DFT results

At the HSE06 on r²SCAN geometries level, an In atom (bonded to 5 O and 1 H; to 6 O without the defect; 2.07 Å from the defect) at an O vacancy holding one H (charge +1; as H on metal; the missing O was bonded to 1 In and 3 Zn; nearest metals Zn at 1.8 Å, Zn at 2.0 Å, In at 2.2 Å, Zn at 2.6 Å and Ga at 3.3 Å) in amorphous InGaZnO4 (remark: such values missed their lab check, which had only other elements; a learned potential made the glass) shows a ¹¹⁵In quadrupole coupling C_Q (eQV_zz/h) of 181 MHz.
According to HSE06 on r²SCAN geometries, an In atom (bonded to 5 O; 3.06 Å from the defect) at interstitial H (charge +1; as a hydroxyl; nearest metals Ga at 2.4 Å, In at 2.6 Å, In at 2.9 Å, In at 3.1 Å and In at 3.3 Å) in amorphous In-Ga-Zn oxide (In:Ga:Zn = 10:1:1) (remark: such values missed their lab check, which had only other elements; a learned potential made the glass; includes a lasting rearrangement of the glass) has a ¹¹⁵In quadrupole coupling C_Q (eQV_zz/h) of -213 MHz.
At the HSE06 on r²SCAN geometries level, an In atom (neighbours O at 2.03, 2.04 and 2.09 Å; H at 1.75 Å; nearest metal Zn at 3.21 Å; 1.75 Å from the defect) at interstitial H (charge -1; as H on metal; nearest metals In at 1.7 Å, In at 2.1 Å, Zn at 2.5 Å, In at 3.2 Å and In at 3.4 Å) in amorphous InGaZnO_x (In/Ga/Zn molar ratio 2/1/1) (remark: such values missed their lab check, which had only other elements; a learned potential made the glass; usually not the lowest form at this charge; includes a lasting rearrangement of the glass) shows a ¹¹⁵In quadrupole coupling C_Q (eQV_zz/h) of 207 MHz and a ηQ of 0.48.
At the r2SCAN meta-GGA level, an In atom (bonded to 5 O; 2.01 Å from the defect) at an O vacancy (charge 0; the missing O was bonded to 1 In and 2 Ga; nearest metals Ga at 1.6 Å, Ga at 1.7 Å, In at 2.0 Å, Ga at 3.0 Å and Ga at 3.3 Å) in amorphous InGaZnO_x (In/Ga/Zn molar ratio 1/4/1) (remark: such values missed their lab check, which had only other elements; a learned potential made the glass; the sign means little, as η is near 1) shows a ¹¹⁵In quadrupole coupling C_Q (eQV_zz/h) of -175 MHz and a ηQ of 0.93.